DFT results

Ca$_{2}$Mg$_{2}$CN$_{4}$ [No. 194]
functional: HSE
theoretical smallest valence-to-conduction band separation at the same k-point: 4.10 eV
density: 2.68 g/cm³
E$_{compound}$ − E$_{competing}$ phases: 14 meV/atom

Lu10Bi2Pt2Sn7Ge3O42 [P-3m1]
functional: r²SCAN
ΔH$_{f}$: -2.49 eV/atom

La3Al2I4 [P21/m]
functional: r²SCAN
theoretical electronic band gap: 0.00 eV

YGdH$_{2}$O$_{2}$ [No. 115], (2 0 1)-oriented surface
functional: r²SCAN
surface formation energy: 1.02 J m-2

BaGeSi [No. 109]
functional: r²SCAN
volume: 27.0 Å3/atom

W$_{2}$Al$_{3}$Na$_{3}$O$_{12}$ [No. 230]
functional: r²SCAN
magnetization M: 0.00 μB per atom

Al$_{3}$FeO$_{6}$ [No. 146]
functional: r2SCAN+U
remark: the magnetic order is undecided
magnetization M: 0.50 μB per atom

Nb$_{3}$YO$_{6}$ [No. 182]
functional: r²SCAN
volume: 12.8 Å3/atom